Simulation summary

Task: estimate the DFT-LDA result for In_Zr in polar orthorhombic zirconia (1 in every 8 substituted).
Answer: total magnetic moment per cell 0.974 Bohr magnetons

Q: What does DFT-LDA give for Ir_Rh in In3Rh2Sc3 (space group P-62m) (1 in every 6 substituted) (remark: doubtful: it includes the strain energy of another functional's geometry)?
A: The substitutional energy is 0.05 eV.

Task: estimate the HSE06 hybrid DFT result for In9Mg2Sr (space group P4/mmm).
Answer: DOS near E_F (about ±0.4 eV) 0.398 states/eV per atom

Task: estimate the B1WC result for a neutral S vacancy (site 2 of 2) in AgS2 (space group P2/c) (24-atom cell).
Answer: calculated largest energy gap near the Fermi level 1.217 eV

Task: estimate the SevenNet-l3i5 (machine-learned potential) result for neutral Va_Ba in RuLaBa2O6 (space group R-3) (30-atom supercell, referenced to the pure elements) (remark: not the ground state).
Answer: defect formation enthalpy ΔH_f 6.23 eV

Q: What does PET-MAD-S 1.6 (machine-learned potential) give for AuAgCa2As2 (space group P-6m2)?
A: The K_0 is 61 GPa.

Task: estimate the PET-MAD-S 1.6+D3(BJ) (machine-learned potential) result for Li substituting for Hg in HgAt2 (space group P42/nmc) (1 in 8).
Answer: substitutional energy -1.38 eV

Q: What does GGA-PBEsol give for neutral Va_Si (site 4 of 4) in NbSi4C5 (space group P3m1) (70-atom host supercell)?
A: The DOS near E_F (about ±0.4 eV) is 0.301 states/eV per atom.

Task: estimate the SevenNet-0 (machine-learned potential) result for a gallium antimonide(001) slab (space group P42/mnm) (film 4.3 angstroms in thickness).
Answer: surface energy σ 0.32 J m⁻²

Q: What does r2SCAN meta-GGA give for Ga5NiSc6 (space group Cmmm)?
A: The DOS near E_F (about ±0.4 eV) is 0.599 states/eV per atom.

Q: What does HISS+SOC give for the (110) surface of Ca2PdAu (space group Fm-3m) (5.0 Å film)?
A: The electron work function is 2.63 eV.

Task: estimate the r2SCAN-L result for P substituting for N in Hf3ZrN (space group Pm-3m) (1 in 8).
Answer: DOS near E_F (about ±0.4 eV) 0.856 states/eV per atom